First-principles data

| Crystal | Space group | Case | Functional | Remark | Result |
|---|---|---|---|---|---|
| Ti<sub>3</sub>N<sub>2</sub> | Cmcm | - | r²SCAN | - | V/N 11.2 A^3/atom |
| LuTi4C2O4 | P2/m | (11-2) surface | r²SCAN | - | vacuum work function 2.63 eV |
| Mg<sub>2</sub>CdS<sub>3</sub> | Cmc2<sub>1</sub> | - | r²SCAN | - | net spin moment 0.00 Bohr magnetons per atom |
| In<sub>32</sub>Sn<sub>8</sub>GeS<sub>31</sub> | P1 | - | HSEsol | - | calculated lowest direct bandgap 1.28 eV; density 5.02 g/cm3 |
| Cu<sub>2</sub>CdSi<sub>2</sub>P<sub>4</sub> | I-4 | - | r²SCAN+rVV10 | - | density 4.07 g/cm3; cohesive energy of the solid 3.77 eV per atom |
| YCu<sub>3</sub>Ti<sub>4</sub>O<sub>12</sub> | Im-3 | - | r²SCAN | the magnetic order is undecided | net spin moment 0.10 Bohr magnetons per atom |
| AlMoS3 | R-3 | - | r²SCAN | - | formation energy from the elements -0.73 eV per atom |
| Pb<sub>2</sub>ZrTcO<sub>6</sub> | P2<sub>1</sub>/c | - | r²SCAN | - | elastic shear modulus 69 GPa; Young's modulus E 183 GPa |